Computed values

According to the spin-polarised Bethe-Salpeter equation (on G0W0's levels from HSE06), TcBa2Si7O18 [P312] has a BSE energy of the first d-d exciton of 3.54 eV.
According to the spin-polarised Bethe-Salpeter equation (on G0W0's levels from HSE06), OsNaF6 [R-3] has a BSE energy of the first d-d exciton of 4.20 eV.